Computed values

| Formula | Symmetry | Theory | Magnetic ions' share of the states at the poorer edge of the gap by DMFT, taken as 0 if there is no gap or a wide band sets it [%] |
|---|---|---|---|
| La2Co3RuGe4 | P-4m2 | PBEsol+DMFT at 600 K with a fixed double counting | 0.00 |